DFT results

At the DD-PBE0 on HSE06 geometries level, a Cu dopant on a Mg site ($\mathrm{Cu_{Mg}}$) in magnesia (charge 0, spin 1/2, about D4h symmetry, nucleus: Mg with 6 O at 2.09 to 2.17 Å, 4.2 Å from the atom with the most spin, mean of 2 alike) shows an e²qQ/h for ²⁵Mg of 3.60 MHz and a spin-up minus spin-down electron count in the atom's Voronoi cell of 0.004 electrons.